Computed values

| formula | symmetry | system | functional | difference between the largest and the smallest expansion along the cell's axes, from 300 K to 1600 K, in dynamics under a universal potential [10⁻⁶/K] |
|---|---|---|---|---|
| Ti3Nb2Ge3 | P6_3/mcm, #193 | temperature: 1600 | PET-MAD | 4.4 |
| Nb3NiSi3 | Immm, #71 | temperature: 1600 | PET-MAD | 4.9 |